DFT results

Formula, Case, Theory, Remark, ⁶⁹Ga principal hyperfine coupling constant (smallest in magnitude) [MHz], Middle principal value of A(⁶⁹Ga) by magnitude [MHz], ⁶⁹Ga principal hyperfine coupling constant (largest in magnitude) [MHz]
GaN, "(Fe_Ga + Nᵢ) complex, charge +1, spin 5/2, about C1 symmetry, nucleus: Ga with 4 N at 1.89 to 2.09 Å, 3.48 Å from the atom with the most spin", HSE, a state with opposed spins is lower; not HSE06's ground state; the isotropic part lacks core polarization, 7.34, 7.95, 16.3